DFT results

[r2SCAN+rVV10] 2H-WS2 (P63/mmc), interstitial Ta: nearest-neighbor Ta-S distance (charge state +2) = 2.48 Å, nearest-neighbor Ta-S distance (charge state -1) = 2.28 Å